formula, space group, case, lab value, method, remark, result
La-doped tetragonal (P42/nmc) ZrO2 with La on 6.25% of cation sites and compensating vacancies on 1.56% of O sites, -, "on a (111) polar-phase template at -3% epitaxial strain, in its own energetically favored orientation, one Zr30La2O63 quasirandom configuration", -, r²SCAN, "not checked against measurements; the tetragonal cell is distorted, and is tetragonal only on average", calculated band gap (counting any defect levels) 4.46 eV
cubic potassium tantalate, "Pm-3m, #221", -, "band gap 3.57 eV (cubic perovskite, electroreflectance)", HSE06 on r2SCAN+rVV10 geometries, -, calculated band gap 3.58 eV